DFT results

We ran r2SCAN on c-BN(001) covered by molybdenum disilicide and found that its interfacial energy is 4.83 J/m².
We ran r2SCAN on AlGaN2(0001) covered by YNi5 and found that its interfacial energy is 1.24 J/m².
We ran r2SCAN on germanium(110) covered by scandium monosilicide and found that its interfacial energy is 0.23 J/m².
We ran r2SCAN on VH2 on InAlAs2(110) and found that its interfacial energy is 1.28 J/m².
We ran r2SCAN on SiGe(001) covered by RhPb and found that its interfacial energy is -1.01 J/m².
When gallium nitride (000-1) covered by lanthanum hexaboride is calculated with r2SCAN, the interfacial energy is 2.24 J/m².
We ran r2SCAN on germanium(001) covered by ScCu2Ga and found that its interfacial energy is 0.19 J/m².
We ran r2SCAN on SiGe(001) covered by Yb3Si5 and found that its interfacial energy is 0.57 J/m².
When BaSi6 on 4H-SiC(000-1) is calculated with r2SCAN, the interfacial energy is 1.00 J/m².
We ran r2SCAN on aluminum nitride (0001) covered by TaV2 and found that its interfacial energy is 2.28 J/m².
We ran r2SCAN on ZrPt3 on GaN(0001) and found that its interfacial energy is 1.31 J/m².
When Mo3Ge on InP(001) is calculated with r2SCAN, the interfacial energy is 0.84 J/m².
When GdSi on Si(001), with segregated Cl is calculated with r2SCAN, the interfacial energy is 0.50 J/m².
We ran r2SCAN on Cd2SeTe(001) covered by sodium and found that its interfacial energy is -2.76 J/m².
When AlGaAs2(001) covered by YPd3 is calculated with r2SCAN, the interfacial energy is 0.22 J/m².
We ran r2SCAN on germanium(110) covered by palladium monotelluride and found that its interfacial energy is 0.45 J/m².
When AlGaAs2(001) covered by titanium digermanide is calculated with r2SCAN, the interfacial energy is 0.90 J/m².
When gallium nitride (10-10) covered by NbPt2 is calculated with r2SCAN, the interfacial energy is 2.03 J/m².
When YGa2 on AlSb(110) is calculated with r2SCAN, the interfacial energy is 0.44 J/m².
We ran r2SCAN on cadmium selenide (10-10) covered by dysprosium and found that its interfacial energy is -2.89 J/m².
When Er3Si5 on Si(110), with segregated Sr is calculated with r2SCAN, the interfacial energy is 0.25 J/m².
We ran r2SCAN on zinc selenide (110) covered by PdCoO2 and found that its interfacial energy is -0.75 J/m².
When InAlAs2(001) covered by YPb2 is calculated with r2SCAN, the interfacial energy is -0.23 J/m².
We ran r2SCAN on silicon(111) covered by titanium monosilicide, with Pd segregation and found that its interfacial energy is 1.04 J/m².